Calculated properties

Crystal, Space group, System, Functional, Result
AgCuGa2Te2Se2, C2, -, r²SCAN+rVV10, lattice thermal conductivity in its best direction at 300 K by the Boltzmann equation in r2SCAN 2.51 W/(m K)
Cu2O11Ta4, C2/c, -, DFT-r2SCAN, lattice thermal conductivity in its best direction at 300 K by the Boltzmann equation in r2SCAN 2.08 W/(m K)
CuInMgTe3, Cm, -, DFT-r2SCAN, lattice thermal conductivity in its best direction at 300 K by the Boltzmann equation in r2SCAN 7.35 W/(m K); rise in the lattice thermal conductivity in r2SCAN at 300 K with one isotope of each element 1.68 %
Lu2Si2O7, C2/m, -, DFT-r2SCAN, lattice thermal conductivity in its best direction at 300 K by the Boltzmann equation in r2SCAN 11.28 W/(m K); rise in the lattice thermal conductivity in r2SCAN at 300 K with one isotope of each element 0.14 %
Mg2SeS, P-4m2, -, r²SCAN+rVV10, lattice thermal conductivity in its best direction at 300 K by the Boltzmann equation in r2SCAN 21.15 W/(m K); rise in the lattice thermal conductivity in r2SCAN with dispersion forces at 300 K with one isotope of each element 7.1 %
ordered Ba0.5Ca0.5O, Pnma, -, DFT-r2SCAN, lattice thermal conductivity in its best direction at 300 K by the Boltzmann equation in r2SCAN 4.66 W/(m K)
Al2BiSe4, P4/nnc, -, r²SCAN+rVV10, lattice thermal conductivity in its best direction at 300 K by the Boltzmann equation in r2SCAN 4.91 W/(m K)
Ba3Sn2O7, I4/mmm, -, DFT-r2SCAN, lattice thermal conductivity in its best direction at 300 K by the Boltzmann equation in r2SCAN 6.26 W/(m K)
2H-InSe, P6_3/mmc, -, r²SCAN+rVV10, lattice thermal conductivity in its best direction at 300 K by the Boltzmann equation in r2SCAN 12.02 W/(m K)
CdGa4As4S, R3m, -, r²SCAN+rVV10, lattice thermal conductivity in its best direction at 300 K by the Boltzmann equation in r2SCAN 18.45 W/(m K); rise in the lattice thermal conductivity in r2SCAN with dispersion forces at 300 K with one isotope of each element 2.3 %
AgCdAlTe3, I-42d, temperature: 300, r²SCAN+rVV10, lattice thermal conductivity in its best direction at 300 K by the Boltzmann equation in r2SCAN 1.70 W/(m K); mean lattice thermal conductivity with one isotope of each element at 300 K by the Boltzmann equation in r2SCAN 1.62 W/(m K); share of the heat-carrying phonons' scattering that is by four-phonon collisions at 300 K by the Boltzmann equation in r2SCAN 21.4 %; free path beyond which half of the heat is carried at 300 K by the Boltzmann equation in r2SCAN 101.8 nm; lattice thermal conductivity along a at 300 K by the Boltzmann equation in r2SCAN 1.70 W/(m K); lattice thermal conductivity along b at 300 K by the Boltzmann equation in r2SCAN 1.70 W/(m K)
O32Pb8Te5U3, P-1, -, DFT-r2SCAN, lattice thermal conductivity in its best direction at 300 K by the Boltzmann equation in r2SCAN 1.69 W/(m K)